When a (11-20)-oriented surface of ZnPd4Sc2Y [#166] (6.8 Å thick film) is calculated with HISS (remark: doubtful: it includes the strain energy of another functional's geometry), the E_surf is 1.2 J m-2. We ran r2SCAN on the (110) surface of Sc2HfIn [P4/mmm] (4.6 Å film) and found that its E_surf is 1.2 J m-2. When a (100)-oriented surface of Ru3Cr [#44] (4.0 Å thick film) is calculated with r2SCAN (remark: doubtful: a missing or small moment may come from starting with too little spin, or none), the E_surf is 3.2 J m-2. When the (100) surface of RbIO3 [Pmn21] (12.6 Å film) is calculated with MS1 (remark: doubtful: it includes the strain energy of another functional's geometry), the E_surf is 0.2 J m-2.